{"compound": "SnO2 with an amorphous structure", "system": "one H2O molecule, at one cell's lowest site, centred 1.99 Å from the nearest atom of the undisturbed glass, closest contact H to O 1.45 Å, at rest", "method": "r2SCAN+rVV10", "remark": "a learned potential made the glass; for the intact gas, which may also react with the glass", "highest harmonic frequency of the guest (host atoms fixed) [1/cm]": 3070, "harmonic wavenumber ν̃ of the 2nd highest guest mode in a rigid glass matrix [1/cm]": 2620, "3rd highest guest harmonic frequency in the frozen-host approximation [1/cm]": 1660, "4th highest harmonic frequency from the guest-only partial Hessian [1/cm]": 1160, "5th highest harmonic frequency from the guest-only partial Hessian [1/cm]": 960, "6th highest harmonic frequency from the guest-only partial Hessian [1/cm]": 840}
{"compound": "an O vacancy with added N near the interface of amorphous ZrO2 on amorphous Al2O3", "system": "0.1 Å into the amorphous Al2O3 from interface 1", "method": "HSE06", "remark": "one site in one model", "net spin polarization N↑ − N↓ in charge state 0 [μB]": 1, "shortest interatomic distance from the N atom to a bonded neighbour, Al, charge state 0 [Å]": 1.887, "Q(N) from IAO analysis, charge state 0 [e]": -0.75, "largest Hirshfeld atomic magnetic moment, on N, in charge state 0 [μB]": 0.72}
{"compound": "Ru(CO)5 adsorbed on the Ru(0001) surface", "method": "detailed balance with unit sticking on optB88-vdW//rev-vdW-DF2", "remark": "the same calculation in rev-vdW-DF2 missed its lab check on binding energies; a ligand is bound by another atom than usual; some starts fell apart, so it may be short-lived", "log10(kd/s⁻¹) for desorption at 200 °C": -26.4, "log10(kd/s⁻¹) for desorption at 300 °C": -18.4, "log10(kd/s⁻¹) for desorption at 400 °C": -12.8}
{"compound": "atomic I adsorbed on Al/Ir-terminated IrAl(110) precovered with 7.8 Cl per nm²", "system": "1.02 nm² cell", "method": "optB88-vdW//rev-vdW-DF2", "remark": "the same calculation in rev-vdW-DF2 missed its lab check on clean surfaces; the layer rearranges into a higher form than its reference, and a lower one may exist", "adsorption energy E_ads (negative = bound) [eV]": -1.36, "change in adsorption energy relative to the clean surface (positive = weaker binding) [eV]": 1.48}
{"compound": "InGaZnO4 (amorphous, surface OH: 6.9 nm⁻²)", "system": "band of the rock of SiH2 bonded to two O (mixed with the bend of OH bonded to Ga and Si; one mode per cell) at the reacting site after the step O-SiH2(NHtBu)* + H2O → O-SiH2(OH)* + tBuNH2 (earlier: SiH2(NHtBu)2 binds at O-H and loses NHtBu as tBuNH2), 1.2 nm² cell", "method": "r2SCAN+rVV10", "remark": "not checked against measurements; one small patch, and a learned potential made the glass; the product may have lower forms", "infrared intensity I⊥ (per cell, field perpendicular to the surface plane) [km/mol]": 16}
{"compound": "cluster of 2 tungsten atoms on the bare La2O3(0001) surface, hexagonal polymorph", "system": "lowest form found, unreacted with the surface", "method": "r2SCAN+rVV10", "remark": "this method missed its lab check", "island binding energy per atom with respect to well-separated adatoms (> 0 if bound) [eV]": 1.55, "energy required to detach a single atom from the cluster onto the bare surface as an isolated adatom [eV]": 3.09, "ΔE per atom relative to bulk metal [eV]": 4.63, "Eb = (E_slab + n E_atom − E_cluster/slab)/n [eV]": 3.72}
{"compound": "amorphous oxide of In and Zn in the atomic ratio 1:1", "system": "Zn atom (bonded to 4 O; 2.67 Å from the defect) at interstitial H (charge -1; as H on metal; nearest metals Zn at 1.6 Å, In at 2.0 Å, Zn at 2.4 Å, Zn at 2.7 Å and Zn at 3.1 Å)", "method": "r²SCAN", "remark": "not checked against measurements; a learned potential made the glass; usually not the lowest form at this charge; includes a lasting rearrangement of the glass; without the cell's charged background, about 0.2 eV higher per unit of positive charge; with the core hole its sign may differ", "initial-state chemical shift of the Zn 1s binding energy from its mean in the defect-free film [eV]": -0.01, "ΔEB(Zn 1s, initial state) with respect to the same site in the defect-free cell [eV]": -0.01}
{"compound": "MgO", "space_group": "Fm-3m", "system": "Al on Mg's site next to Ti on Mg's site, charge +1, spin 1, about C2v symmetry, nucleus: Mg with 6 O at 2.09 to 2.30 Å, 2.98 Å from the atom with the most spin, mean of 2 alike", "method": "HSE06", "remark": "the isotropic part lacks core polarization", "magnesium-25 hyperfine interaction along the principal axis of weakest coupling [MHz]": -0.08, "intermediate-magnitude principal value of the ²⁵Mg hyperfine tensor [MHz]": 0.54, "principal value of A(²⁵Mg) with the greatest magnitude [MHz]": 0.55}
{"compound": "interstitial O near the interface of amorphous HfO2 on amorphous In2O3", "system": "2.9 Å into the amorphous In2O3 from interface 2, bonded to 1 Hf + 2 In at charge +1, bonded to 4 In at charge -2", "method": "HSE06", "remark": "one site in one model; a metastable level; the glass itself may hold the carrier; not converged with the cell's size; its depth differs with its charge; this method missed its lab check", "thermodynamic charge-state transition energy (-1/-2) measured from the valence band top of amorphous In2O3 [eV]": 1.39, "conduction band minimum of amorphous In2O3 minus the (-1/-2) charge transition level [eV]": 0.64, "thermodynamic charge-state transition energy (-1/-2) measured from the valence band top of amorphous HfO2 [eV]": 1.41, "conduction band minimum of amorphous HfO2 minus the (-1/-2) charge transition level [eV]": 4.14}
{"compound": "the gas-phase dissociation Pd(MeCp)(allyl)⁻ (rearranged) → Pd(MeCp) + allyl⁻", "method": "ωB97M-V//ωB97X-D3(BJ)", "remark": "not checked against measurements", "energy change on dissociation at 0 K [eV]": 2.83}
{"compound": "β-gallium oxide", "space_group": "C2/m, #12", "system": "Si-Li pair (Si_Ga–Li_Ga), in its lowest form at each charge", "method": "HSE06", "remark": "not checked against measurements", "relaxation volume in charge state 0 [Å³]": -2.7}
{"compound": "Al2O3(0001) (α phase, clean surface)", "system": "C atom (bonded to 2 H, N and C; one of 2 alike) of intact adsorbed HNEt2, coverage 0.73 per nm²", "method": "r2SCAN+rVV10", "d_min(C–H) [Å]": 1.09, "d_max(C–H) [Å]": 1.10, "bond length d(C-N) [Å]": 1.50, "d_C-C [Å]": 1.52, "vertical offset Δz from the highest non-H atom of the pre-adsorption surface [Å]": 2.8}
{"compound": "carbon interstitial close to the amorphous Al2O3/amorphous InGaZn4O7 interface", "system": "1.8 Å into the amorphous InGaZn4O7 from interface 1, bonded to 3 O at charge +4, bonded to 1 O + 2 Zn at charge 0", "method": "r²SCAN", "remark": "one site in one model; one charge is only metastable; the glass itself may hold the carrier; a lower electronic state wasn't relaxed; the same calculation in HSE06 missed its lab check", "thermodynamic charge-state transition energy (+1/0) measured from the valence band top of amorphous InGaZn4O7 [eV]": 1.92}
{"compound": "H-terminated Si(110) (one H per surface Si atom)", "system": "etch step (*Si)(*SiH)2SiBr + HBr(g) → (*SiH)2SiBr2 + *SiH (HBr breaking the Si-Si back bond), 1.25 nm² cell", "method": "HSE06-D3(BJ)//r2SCAN+rVV10 with a CCSD(T) cluster correction", "remark": "not checked against measurements", "pre-reaction adsorption energy (negative = favorable) [eV]": -0.21, "ΔE_rxn from isolated reactants to product [eV]": -0.39}
{"compound": "reaction Rh(EtCp)(chd)* → Rh(EtCp)* + chd* on Rh(211) precovered with 1.1 (EtCp) per nm²", "system": "1.78 nm² cell, chd: 1,3-cyclohexadiene", "method": "RPBE//rev-vdW-DF2", "remark": "DFT didn't follow the whole path", "apparent activation energy relative to the gas-phase reactant [eV]": 0.19, "ΔΔE_TS (covered − clean, each vs. gas phase) [eV]": 0.60}
{"compound": "SiO2/Si3N4", "system": "N atom (bonded to 2 Si at 1.72 to 1.77 Å and 1 Sb at 2.18 Å; bonded to the added Sb; 5.1 Å into the amorphous Si3N4 from the other interface) at a Si dangling bond (backed by three N) with Sb in place of the Si (charge 0; 6.6 Å into the amorphous Si3N4 from the interface) in a stack", "method": "HSE06 ΔSCF", "remark": "atoms' shifts narrowly missed their lab check; one small model of the interface", "N 1s core-level shift with respect to the mean binding energy in the interior of a-Si3N4 without the defect [eV]": -0.30}
{"compound": "yttrium- and tungsten-codoped HfO2, space group Pbcn (No. 60), cation-site fractions 6.25% Y and 3.12% W", "system": "stress-free, one quasi-random Hf29Y2WO64 cell", "method": "r2SCAN+rVV10", "O effective coordination number": 2.8, "mean bond length around O [Å]": 2.074}
{"compound": "GaSb:Ge (F-43m, N_Ge = 5.5×10²⁰ cm⁻³, 3.12% of Ga sites)", "system": "periodic array of neutral dopants, at the undoped r2SCAN+rVV10 lattice, no spin-orbit coupling", "method": "TASK on r2SCAN geometries", "remark": "not checked against measurements", "energy separation of the L valley from the lowest conduction band minimum in the undoped crystal [eV]": 0.225, "change from undoped to doped in the band-edge-referenced energy of the L conduction valley [eV]": 0.012, "Ec(0.81 ΓX) − E_CBM in the undoped host [eV]": 0.684, "doping-induced shift of the conduction band valley at 0.81 of the way from Γ to X relative to the band edge [eV]": 0.044}
{"compound": "reaction ScCp2Cl* → Sc(cyclo[CCHCHCHCH])CpCl* + H* on Al/Sc-terminated Al3Sc(111) precovered with 10.3 H per nm²", "system": "2.03 nm² cell", "method": "harmonic transition-state theory on rev-vdW-DF2", "remark": "this method missed its lab check on clean surfaces' barriers; any barrier to entering the layer is left out; may be too fast, as any rise to the separated fragments isn't counted", "log10 of the reactive sticking probability at 300 °C, assuming no blocking by the layer": -5.3}
{"compound": "baddeleyite-type hafnium oxide", "system": "vacancy-Al pair (V_O–Al_Hf), on the O site with 4 Hf neighbours at a mean 2.20 Å, net spin 0 μB at charge -1 and 1 μB at charge -2", "method": "DD-r2SCAN", "remark": "the pair isn't bound at some charges; the host also self-traps holes; such values missed their lab check", "FWHM at 0 K of the luminescence from hole capture by a centre of charge -2 [eV]": 0.50}
{"compound": "surface reaction NH3(ads) + I(ads) → NH2(ads) + HI(ads) on Co/Si-terminated CoSi2(110)", "method": "r2SCAN+rVV10//rev-vdW-DF2", "remark": "the same calculation in rev-vdW-DF2 missed its lab check", "E_act vs. separately adsorbed reactants [eV]": 1.60}
{"compound": "Al4AsSb3", "space_group": "P-43m, #215", "system": "Sb-site S (S_Sb), an ordered alloy, with the pure elements as reservoirs", "method": "r2SCAN+rVV10 with HSE06 band edges", "remark": "not checked against measurements", "defect formation energy at mid-gap [eV]": -0.85, "stable charge state q at midgap EF [e]": 1}
{"compound": "m-ZrO2(001) with 7.5 bridging OH nm⁻², after Br substitution of 0.9 OH nm⁻²", "system": "1.07 nm² cell", "method": "r2SCAN+rVV10", "VBM of the upper half of the slab vs. vacuum [eV]": -6.75, "E_CBM − E_vac for the slab's top half [eV]": -3.09}
{"compound": "α-quartz SiO2", "space_group": "P3221", "system": "Hf on Si's site next to S on O's site, charge +3, spin 1/2, about C1 symmetry, nucleus: S with 1 O at 1.58 Å and 1 Si at 2.34 Å, part of the defect and with the most spin", "method": "DD-PBE0 on HSE06 geometries", "N↑ − N↓ in the atom's Voronoi cell [electrons]": 0.750}
{"compound": "amorphous oxide of In and Ga in the atomic ratio 1:1", "system": "Ga atom (neighbours O at 1.88, 1.93, 1.95, 1.98 and 2.06 Å; nearest metal Ga at 2.93 Å), defect-free, quenched sample 8", "method": "r2SCAN ΔSCF", "remark": "not checked against measurements; a learned potential made the glass", "Ga 2p core-level shift (CLS) from the mean Ga binding energy in the pristine film [eV]": -0.40}
{"compound": "the aqueous oxidation of the Ge-Ge bond of GeH2(GeH3)-GeH3 (a cluster model of germanium) by H2O2 with F⁻", "system": "3 further explicit waters, etchant at 1 mol/L, its parts already together, one-step oxidation", "method": "LC-ωPBE-D3(BJ)/SMD//B3LYP-D4", "remark": "this method missed its lab check; the change with temperature is unreliable; ωB97M-V's barriers for Ge and SiGe are far above those from measured etch rates", "log10 of the reaction rate per bond in 1/s from the Eyring equation at 80 °C with the preassociated etchant complex at 1 M": -16.9}
{"compound": "single Co interstitial in densified amorphous SiO2", "system": "charge -1, Fermi level at mid-gap, mean over cells' lowest sites", "method": "r²SCAN", "remark": "not checked against measurements; the glass is a bond-switching model", "dissolution energy relative to bulk Co [eV]": 4.67, "solution energy referenced to the isolated Co atom [eV]": 0.04}
{"compound": "short-circuited Pd(001)/PbZr0.5Ti0.5O3(001)/Pd(001) capacitor with a tetragonal P4mm film", "system": "17 cation planes thick, ending in (Zr,Ti)O2, ordered alloy, fcc Pd strained to fit the film, abrupt single-domain model", "method": "spin-polarized r2SCAN+rVV10 on geometries relaxed without spin", "remark": "the same calculation in HSE06 missed its lab check; sensitive to spin", "φBn at the interface where P points from the electrode into the film [eV]": 1.84, "EC − EF at the interface that the polarisation points towards [eV]": 0.54, "hole injection barrier at the electrode from which the polarization points away [eV]": 0.98, "hole injection barrier at the electrode to which the polarization points [eV]": 2.28}
{"compound": "exit-channel complex of the gas-phase Nb(CH3)3Cl2 + Zn(C2H5)2 → Nb(C2H5)(CH3)2Cl2 + Zn(C2H5)(CH3) ligand exchange", "system": "singlet", "method": "ωB97M-V//ωB97X-D3(BJ)", "remark": "not checked against measurements", "relative enthalpy at 298 K (vs. separated reactants) [kJ/mol]": -30.0}
{"compound": "amorphous In-Ga-Zn-O (In:Ga:Zn = 2:3:1)", "system": "O atom (bonded to 1 In and 2 Ga; 2.72 Å from the defect) at interstitial H (charge -1; as H on metal; nearest metals In at 1.7 Å, In at 3.0 Å, Ga at 3.1 Å, Ga at 3.3 Å and Ga at 3.6 Å)", "method": "r²SCAN", "remark": "not checked against measurements; a learned potential made the glass; usually not the lowest form at this charge; without the cell's charged background, about 0.2 eV higher per unit of positive charge; with the core hole its sign may differ", "initial-state chemical shift of the O 1s binding energy from its mean in the defect-free film [eV]": 0.23, "ΔEB(O 1s, initial state) with respect to the same site in the defect-free cell [eV]": -0.11}
{"compound": "amorphous oxide of In and Ga in the atomic ratio 1:2", "system": "O atom (bonded to 1 In and 2 Ga; 2.72 Å from the defect) at an O vacancy holding two H (charge +2; as one H on metal and a hydroxyl; the missing O was bonded to 3 Ga; nearest metals Ga at 1.8 Å, Ga at 2.3 Å, Ga at 2.7 Å, Ga at 3.0 Å and Ga at 3.0 Å)", "method": "LAK on r2SCAN geometries", "remark": "such values missed their lab check; a learned potential made the glass", "¹⁷O quadrupole coupling constant (C_Q) [MHz]": 4.24}
{"compound": "AlHCl2 adsorbed on Al/Cu-terminated θ-CuAl2(101)", "method": "rev-vdW-DF2", "remark": "this method missed its lab check on binding energies", "ΔG of adsorption at 200 °C and a pressure of 10 Pa, harmonic adsorbate model [eV]": -0.15, "ΔG of adsorption at 300 °C and a pressure of 10 Pa, harmonic adsorbate model [eV]": 0.11, "ΔG of adsorption at 400 °C and a pressure of 10 Pa, harmonic adsorbate model [eV]": 0.36}